| Crystal | Case | Theory | C-S distance at the transition state (a bond that the reaction breaks) [Å] | Lower bound on the transition state's imaginary frequency [cm-1] | Zero-point correction to the transition-state energy (relative to the separated reactants) [eV] |
|---|---|---|---|---|---|
| bare TiN(100) | reaction Et2S → C2H5S* + C2H5* (Et2S = diethyl sulfide), 1.16 nm² cell | r2SCAN+rVV10 | 2.55 | 266 | -0.12 |